1. Si: silicon with 3 Ag and 1 H added, structure a736f1: PBEsol energy change from the start -1.32 eV
2. HfO2: polar orthorhombic HfO2 with 1 N, 1 Ti and 1 H added, and 1 Hf and 2 O removed, in charge state +2, structure 6aff81: PBEsol energy change from the start -0.54 eV
3. SiC: 4H-SiC with 2 Al, 1 C and 1 N added, and 2 Si removed, in charge state −2, structure a8b1fe: PBEsol energy change from the start -3.09 eV